rev-vdW-DF2 run on a bilayer of GaSe-type GaInTe2 (Te-Ga-In-Te from the bottom) on GaSe-type GaInTe2 (Te-In-Ga-Te from the bottom) in AbbA AccA stacking, sites lettered from the bottom, anions in capitals (remark: not checked against measurements; sensitive to the choice of valence shells) finished: energy relative to AbbA BaaB stacking = 94.21 meV per unit cell, d_int (distance between the layers' facing atomic planes) = 4.217 Å
DFT (LDA) run on bilayer of GaSe-type Ga2SSe (S-Ga-Ga-Se from the bottom) on GaSe-type Ga2SSe (Se-Ga-Ga-S from the bottom) midway between AbbA BaaB and AbbA CbbC stacking, stacking notation starts at the bottom, capitals mark anions (remark: not checked against measurements) finished: energy relative to AbbA BaaB stacking = 14.48 meV per unit cell, d_int (distance between the layers' facing atomic planes) = 3.130 Å